According to r2SCAN, Na2Mg2FeH8 (010) (Pbam) (H termination above NaH) has a perpendicular relaxation of the outermost hydrogen atoms away from the slab's central plane of 0.00 Å.

According to r2SCAN, LaPd2Ge (010) (Pnma) (Pd termination above LaGe) has a perpendicular relaxation of the outermost palladium atoms away from the slab's central plane of -0.21 Å.

At the r2SCAN level, Ba2Cd(BO3)2 (20-1) (C2/m) (O termination above B) shows a perpendicular relaxation of the outermost oxygen atoms away from the slab's central plane of -0.65 Å.

At the r2SCAN level, olivine Mn2GeS4 (010) (half a layer of Mn termination above S) shows a perpendicular relaxation of the outermost manganese atoms away from the slab's central plane of -0.30 Å.

At the r2SCAN level, Cu3Al (110) (P4/mmm) (half a layer of Cu termination above CuAl) shows a perpendicular relaxation of the outermost copper atoms away from the slab's central plane of -0.23 Å.

At the r²SCAN+rVV10 level, MoSe2 (0001) (P-6m2) (Se termination above Mo) shows a perpendicular relaxation of the outermost selenium atoms away from the slab's central plane of 0.00 Å.

According to r2SCAN, Ca2B6O11 (010) (P2_1/c) (O termination above Ca, O and BO) has a perpendicular relaxation of the outermost oxygen atoms away from the slab's central plane of 0.10 Å.

At the r2SCAN level, β-Tl (110) (Tl termination above Tl) shows a perpendicular relaxation of the outermost thallium atoms away from the slab's central plane of 0.03 Å.